Computed values

* SiH(NMe2)3 adsorbed on bare Ru(0001), non-dissociative adsorption, θ = 0.99 nm⁻²: r²SCAN+rVV10 (remark: at best metastable, as a reacted form is lower in r2SCAN+rVV10) net Bader charge on the adsorbate 0.00 e, work function change on adsorption -2.00 eV
* one H atom captured in an O vacancy in a-InGaZnO_x (In:Ga:Zn = 1:1:2): DD-PBE0 (remark: a learned potential made the glass; not checked against measurements; some of its traps are shallow in r2SCAN, and may ionise in a larger cell) standard deviation over sites of the transition level (+1/-1) 0.26 eV, standard deviation over sites of the transition level (+1/-1, after any downhill hop at each charge) 0.29 eV
* polar orthorhombic (Pca21) Hf0.5Zr0.5O2, (001) film at 0% biaxial strain, one quasi-random Hf16Zr16O64 cell, uniform polarization reversal with the polar and spacer layers swapping roles: HSE06 on r²SCAN+rVV10 geometries calculated band gap (at the transition state) 6.1 eV
* dissociation of adsorbed CH₃C(O)CHC(CH₂)O into adsorbed CH₃CCHC(CH₂)O and O on the Al/Co-terminated CoAl(110) surface: r²SCAN+rVV10//rev-vdW-DF2 (remark: not checked against measurements; the slab's lower magnetic state isn't used) reaction energy (each species adsorbed separately) -0.47 eV
* bimolecular surface reaction of Al(CH₃)₃Cl and MoCl₄ adsorbates to Al(CH₃)₂Cl and Mo(CH₃)Cl₄ adsorbates on the (110) face of molybdenum: r²SCAN+rVV10//rev-vdW-DF2 (remark: the same calculation in rev-vdW-DF2 missed its lab check; a pose with a barely broken bond is lower; only an estimate, as no saddle converged; a reactant or product has no intact minimum; the top lies below the separated reactants or products) activation barrier from the separately adsorbed reactants -0.50 eV
* a-TiO₂ with a surface OH coverage of 4.1 per nm², MoCl5 adsorbed, 1.46 nm² surface unit cell: r²SCAN+rVV10 (remark: includes a surface proton's move; one patch of a glass that a learned potential made) shortest distance from the molecule's Mo to the surface's O 1.76 Å, shortest distance from the molecule's Cl to the surface's Ti 2.46 Å, shortest distance from the molecule's Cl to the surface's H 2.37 Å, elongation of the molecule's most stretched Mo-Cl bond on adsorption 19 %, net Bader charge of the adsorbed molecule -0.45 e
* titanium trialuminide (TiAl₃) (I4/mmm, no. 139), Fe on the Al site, lowest-energy inequivalent site, rich limits bounded by the elemental phases or spontaneous vacancy formation, competing compounds not considered: PBEsol on r²SCAN geometries (remark: not checked against measurements) solution energy (Ti-rich, Fe from bulk Fe) 0.75 eV, solution energy (Al-rich, Fe from bulk Fe) 1.29 eV
* 4H-silicon carbide, B-Cl pair (B_C–Cl_C), 4H polytype, charge +2, Cs symmetry, local vibrational mode: the only one, mainly a stretch of Si-B: r2SCAN meta-GGA (remark: may lie within the host's longitudinal optical band) isotope shift of the harmonic wavenumber (¹⁰B in place of ¹¹B at the defect's B) 31.8 cm-1, isotope shift of the harmonic wavenumber (³⁰Si in place of ²⁸Si at a Si 1.85 Å from the defect's B) -4.1 cm-1
* low-density amorphous InGaZnO₄ (4.75 g/cm³), O atom (neighbours Ga at 1.86 Å (which has 4 O), In at 2.15 Å (5 O), In at 2.30 Å (5 O), In at 2.30 Å (4 O); 3.57 Å from the defect) at an O vacancy holding one H (charge 0; as H on metal; the missing O was bonded to 1 In, 1 Ga and 1 Zn; nearest metals Zn at 1.7 Å, Ga at 1.9 Å, In at 2.8 Å, Ga at 3.2 Å and Zn at 3.7 Å): HSE06 on r²SCAN geometries (remark: not checked against measurements; a learned potential made the glass; it may ionize in a larger cell; this form is never the stable one in HSE06) isotropic ¹⁷O hyperfine coupling -83.3 MHz, principal ¹⁷O hyperfine value (smallest in size) -75.2 MHz, principal ¹⁷O hyperfine value (middle in size) -75.8 MHz, principal ¹⁷O hyperfine value (largest in size) -98.7 MHz
* hydroxylated rutile SnO2(110), with 4.7 terminal OH and 4.7 bridging OH per nm², C atom (in C3H9Si; bonded to 3 H and Si; one of 3 alike) of the adsorbed product of the step O-H* + SiMe3(NMe2) → O-SiMe3* + HNMe2, adsorbate coverage of 0.78 per nm²: r²SCAN ΔSCF on r²SCAN+rVV10 geometries (remark: not checked against measurements; the product may have lower forms) core-level C 1s binding-energy shift (relative to C bonded to 3 H and Si in gaseous SiMe3(NMe2)) -0.78 eV, initial-state part of the C 1s shift (relative to C bonded to 3 H and Si in gaseous SiMe3(NMe2)) 0.06 eV, final-state (screening) part of the C 1s shift (relative to C bonded to 3 H and Si in gaseous SiMe3(NMe2)) -0.84 eV
* CaHgPb (P6₃/mmc, no. 194), relaxed using the r2SCAN functional: HSE06 + Boltzmann transport with a constant mean free path (remark: not checked against measurements) transverse orbital magnetoresistance Δρ/ρ (averaged over three axes, with field times mean free path at 100 T nm) 2.9 %, transverse orbital magnetoresistance Δρ/ρ (averaged over three axes, with field times mean free path at 1000 T nm) 57 %, longitudinal orbital magnetoresistance Δρ/ρ (averaged over three axes, with field times mean free path at 100 T nm) 0.82 %, longitudinal orbital magnetoresistance Δρ/ρ (averaged over three axes, with field times mean free path at 1000 T nm) 11 %
* dissociation of CHF₂Cl into CHF₂ and Cl in the gas phase: B2GP-PLYP-D3(BJ)//ωB97X-D3(BJ) (remark: not checked against measurements) bond dissociation energy at 0 K 3.53 eV
* a free-standing (-111) film of 2 cation layers cut from monoclinic (P21/c) ZrO2, with 4 H2O taken up on each face per 44 Å² cell: one-shot HSE06 on r²SCAN+rVV10 orbitals and geometries (remark: this method missed its lab check; some molecules are loosely bound and turn easily; sensitive to the arrangement of H; the k-mesh can miss a band edge) ionisation energy (from the bulk band edge, mean of both faces) 6.26 eV
* R3m-phase InGaZnO₄ doped on the Zn site at Al/(Al + Zn) = 11.1 at.% (1.4×10²¹ Al atoms/cm³), crystalline, separate Ga and Zn layers, periodic dopants (q = 0), undoped r2SCAN cell, w/o SOC: LAK on r²SCAN geometries (remark: the same calculation in HSE06 missed its lab check) calculated change in the band gap (undoped host with as many electrons in jellium) 0.017 eV, rise of the absorption edge (undoped host with as many electrons in jellium) 1.343 eV, optical effective mass (undoped host with as many electrons in jellium) 0.465 m_e, unscreened plasma energy (undoped host with as many electrons in jellium) 2.01 eV
* wurtzite GaN with La on 16.7% of the cation sites, (0001) film at +1% biaxial strain, one quasi-random Ga40La8N48 cell, single domain: DFT-LDA (remark: the same calculation in r2SCAN+rVV10 missed its lab check) piezoelectric constant d33,f of a clamped film (along its normal) 4.20 pm/V
* perovskite-type SrTiO₃ co-doped on the Sr sublattice with 1 La and 1 Li per 4 formula units, most stable configuration found, cell and ions fully relaxed, Cm symmetry: HSE06 on r²SCAN+rVV10 geometries (remark: not checked against measurements) calculated band gap 3.9 eV
* N_Si at a Si dangling-bond site backed by three Si atoms near the Si(001)/HfO₂ interface, d = 0.7 Å into Si, interface 2: lower Si(001)/HfO₂: HISS (remark: one site in one model; shallow levels aren't counted) stable charge across the gap of Si 0.00 e
* polar Pca2₁ phase of HfO₂ with 6.25 cat.% Sc and 6.25 cat.% Nb, zero stress, one Hf₂₈Sc₂Nb₂O₆₄ special quasirandom structure (SQS): DFT-LDA (remark: not checked against measurements) mean optical permittivity 5.30
* the reaction SiH3SiH2SiH2* → SiH2SiH2* + SiH3* on Co/Si-terminated CoSi(100): harmonic transition-state theory on rev-vdW-DF2 (remark: this method missed its lab check on barriers) log10 of the backward rate constant in s⁻¹ (300 °C, per site at unit coverages) 9.7
* tetragonal (P42/nmc) HfO2 with Ce on 18.8% of the cation sites, stress-free, one quasi-random Hf26Ce6O64 cell: r2SCAN meta-GGA (remark: the tetragonal cell is distorted, and is tetragonal only on average) shortest edge of the pseudocubic cell 5.158 Å, middle edge of the pseudocubic cell 5.159 Å, longest edge of the pseudocubic cell 5.226 Å
* Si(100)-(2×1) with the dangling bond of every dimer atom saturated by one H, Si atom (in Cl5Si2; bonded to 2 Cl and Si, and to Si of the surface) of the adsorbed product of the step Si-H* + Si2Cl6 → Si-Si(SiCl3)Cl2* + HCl (SiCl3 = trichlorosilyl), adsorbate coverage of 0.85 per nm²: HSE06 ΔSCF on r²SCAN+rVV10 geometries (remark: not checked against measurements; the product may have lower forms) core-level Si 2p3/2 binding-energy shift (relative to Si bonded to 3 Cl and Si in gaseous Si2Cl6) -2.90 eV
* reaction GeH(GeH₃)₂-GeH₃ + HF₂⁻ (Ge-Ge cleavage, aqueous, Ge cluster model), 3 additional explicit water molecules, 1 M etchant, direct pathway without an adduct, not the lowest path found: LC-ωPBE-D3(BJ)/SMD//B3LYP-D4 (remark: this method missed its lab check; rough, as a constrained structure stands in for a saddle; ωB97M-V's barriers for Ge and SiGe are far above those from measured etch rates) Gibbs energy barrier at 25 °C (largest rise from the reactants or any minimum reached first) 177.4 kJ/mol
* ordered Hf₀.₅Zr₀.₅O₂ (P2₁, no. 4), La on the Hf site, alloy with ordered site occupancies: DD-RSH-CAM (remark: less sure for a partly filled d or f shell; this method missed its lab check) transition level above valence band (+1/-1) 1.63 eV, transition level below conduction band (+1/-1) 5.11 eV
* dihafnium silicide (Hf₂Si) (I4/mcm, no. 140), interstitial N atom: LAK + defect scattering theory (remark: not checked against measurements) residual resistivity in the dilute limit (averaged over directions) 63.8 μΩ cm per at.%